Simulation summary

Task: estimate the RPBE + transition-state theory with r2SCAN vibrations result for the Si monovacancy on the mixed Si–W termination of C11b WSi2(110) (ideal cut) (remark: the same calculation in r2SCAN missed its lab check on pure metals' adatoms; this ideal face wouldn't be stable in equilibrium).
Answer: lg D_defect (D in cm²/s, 300 °C, ⊥ [-110]) -7.1

Task: estimate the PBEsol + transition-state theory with r2SCAN vibrations result for the Mo vacancy at the Si-terminated MoSi2(112) surface (C11b structure) (top atoms shifted to the lowest form found in the cut's own cell) (remark: the same calculation in r2SCAN missed its lab check on pure metals' adatoms; its lowest form is Si vacancy plus Mo vacancy plus Si adatom; a lower path may exist; a lower form of the defect may exist; may depend on the cell's size; may not be converged with the cell's size; this form of the face wouldn't be stable in equilibrium; an unusually large prefactor, for which the harmonic approximation is untested).
Answer: log10 of the defect diffusivity along [11-1] in cm²/s at 300 °C -38.4, decimal logarithm of the thickness-weighted surface mass diffusivity δD in cm³/s at 100 °C, [11-1] direction, in the stoichiometric crystal -86.7, decimal logarithm of the thickness-weighted surface mass diffusivity δD in cm³/s at 300 °C, [11-1] direction, in the stoichiometric crystal -58.5 and decimal logarithm of the thickness-weighted surface mass diffusivity δD in cm³/s at 400 °C, [11-1] direction, in the stoichiometric crystal -50.7